DFT results

1. CH4(ads) on Si0.5Ge0.5(100)-(2×1)-Cl, with two Cl per dimer, one on each atom, undissociated, 0.82 molecules/nm²: r2SCAN+rVV10 (remark: one random arrangement of the alloy) minimum nonbonded H(ads)···Cl(surf) distance 3.07 Å, largest-magnitude change in C-H bond length on adsorption (signed) 0.001 Å
2. RuCpEt(CO)2 adsorbed on Si(100)-(2×1), with one Cl on each dimer atom, undissociated, 0.85 molecules/nm²: r2SCAN+rVV10 minimum nonbonded H(ads)···Cl(surf) distance 2.79 Å
3. iPrOH adsorbed on Ge(100)-(2×1), with one Cl on each dimer atom, coverage 0.78 per nm², intact: r2SCAN+rVV10 minimum nonbonded H(ads)···Cl(surf) distance 2.62 Å, largest-magnitude change in C-O bond length on adsorption (signed) 0.018 Å